Computed values

formula  space group  case  theory  remark  result
Co  Fm-3m  interstitial N, ferromagnetic, most stable site, N next to 6 Co  RPBE  rough, from a coarse k-mesh  relaxation volume ΔV_rel 4.8 Å3
diamond cubic Si  Fd3̄m, cubic  Nb_Si center, ground-state structure at each charge state q  r2SCAN  -  relaxation volume in charge state -1 with the Fermi level at the valence band maximum 9.4 Å3; relaxation volume (charge state -1, electron reservoir at the CBM) 12.2 Å3; strain derivative of the defect formation energy, dE_f/dε, for biaxial tension in the (001) plane, q = -1, EF at the VBM -72 meV/%; formation energy change per unit tensile strain under [110] uniaxial stress, q = -1, EF at the valence band maximum -34 meV/%
Ni₃Al  Pm3̄m, cubic  V_Al–O complex, O coordination: 4 Ni + 1 Al  r2SCAN  run without spin, though r2SCAN would give the crystal moments; rough, from a coarse k-mesh  relaxation volume ΔV_rel 3.0 Å3
cubic Y2O3  Ia-3  N on O's site next to interstitial H, in its lowest form at each charge  r2SCAN  the pair may not be bound; not checked against measurements  relaxation volume in charge state +3 with the Fermi level at the valence band maximum 10.0 Å3; relaxation volume (charge state +3, electron reservoir at the CBM) 23.1 Å3
Ag  Fm3̄m, cubic  Sᵢ center  r2SCAN  -  ΔV_rel, 216-site supercell 32.9 Å3; separation between the defect atom and its nearest Ag neighbour 2.43 Å; Q_Bader(S), defect atom -0.67 e
θ-TaN  P6̄m2, hexagonal  Ge_Ta-V_Ta, minimum-energy geometry along the jump path  PBEsol  a rival form or path lies close; not checked against measurements  relaxation volume ΔV_rel -2.2 Å3
face-centered cubic Ir  -  Zn_Ir-V_Ir, minimum-energy geometry along the jump path  RPBE  the same calculation in PBEsol missed its lab check  relaxation volume ΔV_rel -5.2 Å3
MgO  Fm-3m  Cd on Mg's site, in its lowest form at each charge  DD-r2SCAN  not checked against measurements  V_rel (q = 0) 8.8 Å3; strain derivative of the formation energy in charge state 0 under tensile biaxial strain in the (001) plane -139 meV/%; strain derivative of the defect formation energy under uniaxial tension along [110], charge state 0 -65 meV/%